Calculated properties

[r2SCAN] CrAuS₂ [R3̄m], Hᵢ[0] center, calculated in a cell of 32 atoms: theoretical energy gap between occupied and unoccupied states = 0.000 eV
[r²SCAN+rVV10] GeSb₂Se₂Te₂ [R3m], V_Te[0] center (3-fold site), calculated in a cell of 28 atoms: theoretical energy gap between occupied and unoccupied states = 0.186 eV
[PBEsol] Mn₂Na₂AsSb [P4mm], P_As center, substitution level 1/4: theoretical energy gap between occupied and unoccupied states = 0.153 eV
[revTPSS] AlInSbAs [P3m1], Te_As center, with 11.1% tellurium: theoretical energy gap between occupied and unoccupied states = 0.000 eV
[PBE] Al₃In₅P₂Sb₆ [Pm], Fᵢ[0] center, calculated in a cell of 32 atoms: theoretical energy gap between occupied and unoccupied states = 0.000 eV
[PBEsol] Nb₂TaN₃ [R32], C_N center, (0001)-oriented, in-plane biaxial strain of -1%, 1 of 12 sites doped: theoretical energy gap between occupied and unoccupied states = 0.000 eV
[r2SCAN] In6P5As [C222], neutral P vacancy (site 2 of 3), 24-atom cell: theoretical energy gap between occupied and unoccupied states = 0.000 eV
[PBE0] SrInAs [P3m1], Na substituting for Sr, 16.7% Na (remark: doubtful: the step to a band edge, which was taken from another method's bands, may not hold here): theoretical energy gap between occupied and unoccupied states = 0.000 eV
[PBEsol] SnSi₅Ge₆ [Pm], Geᵢ[0] center, calculated in a cell of 24 atoms: theoretical energy gap between occupied and unoccupied states = 0.000 eV
[vdW-DF-C09] Sn2SSe [R-3m], neutral S vacancy, 32-atom cell: theoretical energy gap between occupied and unoccupied states = 0.000 eV
[LDA] TiSTe, As_Te center in a sheet, substitution level 1/12: theoretical energy gap between occupied and unoccupied states = 0.000 eV
[optB88-vdW] TiSnS4 [P-3m1], As substituting for S (next to 3 Ti), 6.25% As: theoretical energy gap between occupied and unoccupied states = 0.000 eV
[LDA] Si₆CGe₅ [Pmm2]: theoretical energy gap between occupied and unoccupied states = 0.052 eV
[HSE06+D3(BJ)] 1T-SnS₂, Sb_Sn center, substitution level 1/9: theoretical energy gap between occupied and unoccupied states = 0.146 eV, maximum site-projected spin moment = 0.191 μ_B
[rev-vdW-DF2] MoWS₂Te₂ [P3m1], W_S[0] center (next to 3 Mo), calculated in a cell of 24 atoms: theoretical energy gap between occupied and unoccupied states = 0.000 eV
[PBE] AlIn₂As₂Sb [P3m1], -1.6% biaxial strain in the (0001) plane, indexed on the ordered cell: theoretical energy gap between occupied and unoccupied states = 0.000 eV